- monoclinic Ga3AlAs4 (space group Cm, No. 8), neutral vacant Ga site (Va_Ga) (site 1 of 3), 32-site supercell: PW91 (remark: doubtful: the moment doesn't fit the electron count, so bands are partly filled on this k-mesh) net μ_spin per cell 0.522 Bohr magnetons, largest local spin magnetic moment μ_spin 0.087 Bohr magnetons
- TiCo4Al (space group F-43m), In substituting for Al, 1 in 4: GGA-PBEsol (remark: doubtful) net μ_spin per cell 6.837 Bohr magnetons
- Sr2HfSnO6 (space group I4/m), Sb substituting for Sn, 1 in 4: GGA-PBE (remark: doubtful) net μ_spin per cell 0.112 Bohr magnetons, largest local spin magnetic moment μ_spin 0.030 Bohr magnetons
- monoclinic MgScGaSnN4 (space group Pm, No. 6), Si-on-N substitution (Si_N) (next to 1 Ga, 2 Mg and 1 Sn), biaxially strained by +3.6% in the ordered crystal's own (100) plane, 1 out of 16: r²SCAN net μ_spin per cell 1 Bohr magnetons, largest local spin magnetic moment μ_spin 0.232 Bohr magnetons
- trigonal GeSi5 (space group P-3m1, No. 164), Al-on-Ge substitution (Al_Ge), 1 out of 8: mBJ (remark: doubtful) net μ_spin per cell 0.378 Bohr magnetons, largest local spin magnetic moment μ_spin 0.029 Bohr magnetons
- Al2PSb (space group P-4m2), neutral Al-on-Sb antisite, 32-atom cell: LDA (remark: doubtful: the moment doesn't fit the electron count, so bands are partly filled on this k-mesh) net μ_spin per cell 1.268 Bohr magnetons, largest local spin magnetic moment μ_spin 0.353 Bohr magnetons
- tetragonal Cu2CaO2 (space group I4_1/amd, No. 141), N-on-O substitution (N_O), x_N = 12.5%: r²SCAN net μ_spin per cell 1 Bohr magnetons, largest local spin magnetic moment μ_spin 0.176 Bohr magnetons
- orthorhombic SnGeO4 (space group Pnc2, No. 30), neutral vacant Ge site (Va_Ge), 24-site supercell: r²SCAN net μ_spin per cell 4 Bohr magnetons, largest local spin magnetic moment μ_spin 0.657 Bohr magnetons